First-principles data

barium yttrium tungsten oxide (Ba3Y2WO9) (space group P-3m1) by r2SCAN → me* 1.20 m₀
PbAg2SiF8 (space group P2/m) by r2SCAN → me* 0.87 m₀
GeSbSe (space group Pnna) by r2SCAN+rVV10 → me* 0.33 m₀
rubidium lutetium fluoride (Rb3LuF6) (space group C2/m) by r2SCAN → me* 0.54 m₀
Sr2GaSiP (space group P21/m) by r2SCAN+rVV10 → me* 0.45 m₀
RbPbSb (space group P63mc) by r2SCAN+rVV10 → me* 0.33 m₀
Sr6N3H2I (space group P-3m1) by r2SCAN → me* 0.96 m₀
ZnRa2TeO6 (space group Fm-3m) by r2SCAN → me* 0.21 m₀
C12H28N6NiS2 (space group P-1) by r2SCAN+rVV10 → me* 21.00 m₀
C16H20FeLiN (space group P-1) by r2SCAN+rVV10 → me* 12.00 m₀
aluminum vanadium oxide (AlVO3) (space group P1) by r2SCAN+U → me* 3.00 m₀
strontium tin fluoride (SrSnF6) (space group R-3) by r2SCAN → me* 0.63 m₀
Rb2HgNpBr6 (space group R-3) by r2SCAN+rVV10 → me* 18.00 m₀
RbNbOCl4 (space group C2) by r2SCAN+rVV10 → me* 2.70 m₀
barium vanadium sulfide (Ba3V2S7) (space group P63) by r2SCAN+rVV10 → me* 5.50 m₀
magnesium zirconium sulfide (Mg2ZrS4) (space group Cmcm) by r2SCAN → me* 0.39 m₀
niobium technetium sulfide (NbTcS4) (space group Pm) by r2SCAN+rVV10 → me* 3.40 m₀
cesium silver tin telluride (Cs2Ag2SnTe4) (space group Fmm2) by r2SCAN+rVV10 → me* 0.46 m₀
C2I2F4 (space group P21/c) by r2SCAN+rVV10 → me* 1.20 m₀
mercury gallium chloride (HgGaCl4) (space group P-1) by r2SCAN+rVV10 → me* 2.70 m₀
lead bromide (PbBr3) (space group C2/m) by r2SCAN+rVV10 → me* 1.90 m₀
C10H8CdCl4N2 (space group P21/c) by r2SCAN+rVV10 → me* 5.20 m₀
aluminum tungsten oxide (AlWO4) (space group C2/m) by r2SCAN+U → me* 3.80 m₀
magnesium chromium tantalum oxide (Mg2CrTa2O8) (space group P-1) by r2SCAN+U → me* 7.60 m₀
Li2AgSnF8 (space group Cmmm) by r2SCAN → me* 43.00 m₀
C18H10BF2N3 (space group P-1) by r2SCAN+rVV10 → me* 3.10 m₀
ZnNa2GeBr6 (space group R3) by r2SCAN+rVV10 → me* 0.81 m₀
thallium gold indium bromide (Tl2AuInBr6) (space group P1) by r2SCAN+rVV10 → me* 0.54 m₀
cesium calcium terbium chloride (CsCaTbCl6) (space group P312) by r2SCAN+rVV10 → me* 5.40 m₀
copper molybdenum oxide (Cu4Mo5O17) (space group P-1) by r2SCAN → me* 4.70 m₀
La3FeAlS7 (space group P63) by r2SCAN → me* 7.10 m₀
Ca2ErPaSb4 (space group P2/m) by r2SCAN+rVV10 → me* 0.46 m₀